Computed values

1. amorphous In-Zn-O with In:Zn = 5:1, In atom (bonded to 6 O at 2.09 to 2.35 Å), defect-free, quenched sample 7: DFT (r2SCAN) (remark: such values missed their lab check, which had only other elements; a learned potential made the glass) ¹¹⁵In quadrupole coupling C_Q (eQV_zz/h) -166 MHz, asymmetry ηQ of the quadrupole coupling tensor 0.37
2. amorphous In-Zn-O with In:Zn = 2:1, In atom (bonded to 5 O; 2.66 Å from the defect) at an O vacancy (charge +2; the missing O was bonded to 1 In and 3 Zn; nearest metals Zn at 1.8 Å, Zn at 2.0 Å, In at 2.7 Å, Zn at 2.7 Å and In at 3.3 Å): HSE06 on r2SCAN geometries (remark: such values missed their lab check, which had only other elements; a learned potential made the glass) ¹¹⁵In quadrupole coupling C_Q (eQV_zz/h) -339 MHz
3. amorphous In-Ga-O with In:Ga = 2:1, In atom (bonded to 6 O at 2.06 to 2.42 Å), defect-free, quenched sample 4: DFT (r2SCAN) (remark: such values missed their lab check, which had only other elements; a learned potential made the glass; the sign means little, as η is near 1) ¹¹⁵In quadrupole coupling C_Q (eQV_zz/h) -245 MHz, asymmetry ηQ of the quadrupole coupling tensor 0.99